First-principles data

## Cl4F4Ge2Sn [C2/m, no. 12]
vdW-DF-cx results
volume: 21 Å³/atom

## AgSe4Zr2 [I4_1/amd, no. 141], zirconium-site titanium, sublattice concentration 1/8
r²SCAN results
lattice constant a: 7.909 Å
lattice constant c: 11.19 Å
mean distance from the doped site to its 6 nearest neighbours: 2.665 Å
change in volume per atom: -0.744 %

## AlCu5Ti6 [P4mm, no. 99]
GGA-PBEsol results
density of states within about 0.4 eV of the Fermi level: 0.585 states/eV per atom

## AgPd8, slab cut parallel to the (100) plane, ≈8-Å-thick layer, film plane {110} in the underlying cubic frame, outermost Pd exchanged for Pt
r²SCAN results
work function: 5.3 eV

## YSeF [Pnma], neutral H interstitial, 24-atom cell, from the pure elements
DFT-LDA results
remark: doubtful: it includes the strain energy of another functional's geometry
formation energy: 1.7 eV

## Cu2HgBr3I [Cm], neutral Br vacancy (site 2 of 2), 35-atom cell
r²SCAN results
net spin moment of the cell: 0.999 μB
largest spin moment on one atom: 0.122 μB

## Ir2PdTi3 (110) surface [P4/mmm, no. 123], t_film = 8.1 Å
HSE results
work function: 4.1 eV

## Cu2GeTe4Tl2 [Fmm2, no. 42], neutral missing tellurium atom (site 2 of 2), 36-site supercell
HSE results
remark: doubtful
theoretical widest gap near the Fermi level: 0.765 eV
theoretical gap between filled and empty levels: 0.765 eV

## HK2S4SbZn [P-1, no. 2], potassium-site barium (9-fold site), sublattice concentration 1/8
BEEF-vdW results
substitution energy: -0.5 eV

## CrClBr2 [C2/m], sheet, 1 layer
r2SCAN+rVV10 results
largest spin moment on one atom: 3.013 μB

## Mg8Ga2SnPb [I4/mmm]
PET-OMat-S (machine-learned potential) results
shear modulus (Hill average): 20.37 GPa
Young's modulus (Hill average): 52.33 GPa
highest zone-centre vibration of the computed cell: 233.5 cm⁻¹
energy of mixing from Mg4GaSn and Mg4GaPb in the P4/mmm structure: 0.033 meV/atom
Poisson's ratio (Hill average): 0.285
longitudinal speed of sound in a polycrystal: 4.296 km/s

## IrLiSn4 [Fmmm, no. 69], lithium-site gold, sublattice concentration 1/4
DFT-LDA results
density of states within about 0.4 eV of the Fermi level: 0.278 states/eV per atom